With DFT-PBEsol, we obtain for substitutional W at the Al site of the Σ5 (210)[001] symmetric tilt grain boundary in CsCl-type NiAl (solute coverage of one atom per 0.73 nm²) (remark: not checked against measurements) a Rice-Wang change in the work of separation per solute atom (negative if embrittling) (solute left where the cleavage finds it) of 1.10 eV.
Calculations on Y on Hf's site next to interstitial Cu in monoclinic HfO2 (P21/c) (charge -1, spin 1/2, about C1 symmetry, nucleus: O with 4 Hf at 2.10 to 2.32 Å, 2.88 Å from the atom with the most spin) with r²SCAN on HSE06 geometries (remark: this charge is never the stable one; in a test radical the isotropic part was over 25% off the all-electron value) yield an isotropic ¹⁷O hyperfine coupling a of -19.4 MHz and an axial ¹⁷O hyperfine coupling b (A∥ = a + 2b) of -7.53 MHz.